DFT results

- Ca-for-W substitution in a freestanding 2H-phase WS2 monolayer: DFT-HSE06 (remark: such sites, shapes and spins missed their lab check) net magnetic moment from spin at q = +1 1 μ_B, distance from Ca to the nearest S atom, charge state q = +1 2.62 angstrom, Bader (QTAIM) charge of the Ca atom, q = +1 1.36 e, distance from Ca to the nearest S atom, charge state q = 0 2.62 angstrom, Bader (QTAIM) charge of the Ca atom, q = 0 1.35 e, net magnetic moment from spin at q = -1 1 μ_B
- α-Al2O3, H-Zn pair (H(i)–Zn(Al)), charge -1, spin 1/2, about C3 symmetry, nucleus: O with 3 Al at 1.81 to 1.91 Å and 1 Zn at 1.99 Å, 2.11 Å from the atom with the most spin, mean of 3 alike: r2SCAN on HSE06 geometries (remark: this charge is never the stable one; in a test radical the isotropic part was over 25% off the all-electron value) isotropic ¹⁷O HFCC -43.1 MHz, ¹⁷O anisotropic HFCC A_aniso (A∥ = A_iso + 2A_aniso) -10.8 MHz
- beta-Ga2O3 (C2/m), W incorporated on the Ga sublattice (W(Ga)), charge +1, spin 1, on the Ga site with 6 O at a mean 2.00 Å, about C1 symmetry, nucleus: Ga with 6 O at 1.92 to 2.08 Å, 3.1 Å from the atom with the most spin: DD-PBE0 on HSE06 geometries (remark: the isotropic part lacks core polarization) isotropic hyperfine parameter a(⁶⁹Ga) 106 MHz, axial hyperfine coupling constant b of ⁶⁹Ga (with A∥ = a + 2b) 1.76 MHz
- Cu3Al (Pmmn), freestanding nanowire (growth direction [010], diameter 0.6 nm), stoichiometry Al3Cu9, 12 atoms per cell along the wire, b longer than a: PBEsol on rescaled r2SCAN geometries (remark: partly reconstructed from the ideal cut) electronic density of states at the Fermi energy, N(EF) 0.489 states/(eV atom)
- monoclinic ZrO2, vacancy-Ca pair (Vac(O)–Ca(Zr)), charge 0, on the O site with 3 Zr at 2.05 to 2.16 Å, atom: Zr with 6 O at 2.03 to 2.16 Å, 2.3 Å from the defect: DFT-r2SCAN Zr Bader charge q (ground state) 2.62 e, change in Zr Bader charge relative to the perfect crystal -0.04 e
- amorphous SiO2 with 2.1 OSiMe3 and 2.1 OH per nm², surface C atom (bonded to 3 H, and to O of the adsorbate; level with the adsorbate-free surface's top heavy atom) beside reacted O3 (turned into CH3O3 (with CH3 from the slab, on Si)), coverage 0.69 per nm²: r2SCAN on r2SCAN+rVV10 geometries (remark: one small patch, and a learned potential made the glass; the surface is metastable, as it has a lower form; other products may be lower) ground-state q_Bader(C) 0.52 e, final-state partial charge on C from Bader analysis, including the charge of the core hole -0.61 e
- AlN, Zn-Ca pair (Zn(Al)–Ca(Al)), charge +1, spin 3/2, about Cs symmetry, nucleus: N with 2 Al at 1.86 Å, 1 Zn at 2.07 Å and 1 Ca at 2.19 Å, 3.74 Å from the atom with the most spin: r2SCAN on HSE06 geometries (remark: a state with opposed spins is lower; the ground state is unsure) ¹⁴N nuclear quadrupole coupling constant 4.83 MHz, spin density integrated over the atom's Voronoi cell 0.643 electrons
- Ru (P63/mmc), periodically ordered alloy containing 1 Al_Ru per 16 Ru lattice sites, cell formula Ru15Al, SG P-6m2, charge 0: DFT-r2SCAN mean a-axis lattice parameter in terms of the host cell 2.705 angstrom, average c-axis length normalized to the host unit cell 4.270 angstrom
- WOCl4* → WCl4* + O* on H-precovered, Si-terminated tetragonal WSi2(112) (7.2 H/nm²), supercell area of 1.24 nm²: rev-vdW-DF2 (remark: the layer rearranges into a higher form than its reference, and a lower one may exist; DFT didn't follow the whole path) W–O distance in the transition state, breaking bond 2.20 angstrom, magnitude of the imaginary frequency at the transition state in the rigid-slab approximation 81 cm-1, net QTAIM charge on the adsorbate in the transition state -1.58 e, ΔZPE‡ (forward) -0.02 eV
- reaction Al(CH3CH(CH2)CH3)I2* → Al(CH3CH(CH2)CH3)I* + I* on Al/Cu-terminated η2-CuAl(001) (axes b < c < a): r2SCAN+rVV10//rev-vdW-DF2 (remark: the same calculation in rev-vdW-DF2 missed its lab check; no saddle was found on the path) forward barrier on the proposed reaction coordinate, measured from the adsorbed reactant 0.49 eV, E_max(proposed path) − E(gas-phase reactant) -2.09 eV
- (111) surface of iridium with 25% of its fcc hollows occupied by oxygen in a 2×2 superstructure, surface Ir atom (bonded to 9 Ir, and to F of the adsorbate; 1.3 Å below the adsorbate-free surface's top heavy atom) beside intact adsorbed SiMe3F, adsorbate coverage of 0.98 per nm²: PBEsol ΔSCF on r2SCAN+rVV10 geometries (remark: its lab check passed, but had no case like this) Ir 4f7/2 core-level binding energy (CLBE, Fermi-level reference, aligned to one measured peak) 60.29 eV, ΔBE(Ir 4f7/2) vs. the substrate peak -0.52 eV
- interstitial F at the coincidence interface of Al3Sc(111) with Si-terminated 3C-SiC(111), area per solute 1.16 nm², supercell with 4:13 surface cells, rotation angle 13.9°, in-plane strains in SiC of 4.1% and 4.1%: DFT-PBEsol (remark: the same calculation in r2SCAN missed its lab check; an idealized interface, with no sites tried inside the SiC; the conductor would break within itself first; includes a transfer of charge that parted faces wouldn't have) Rice-Wang ΔW_sep per solute, solute retained on the cleaved SiC surface (< 0 embrittling) -2.75 eV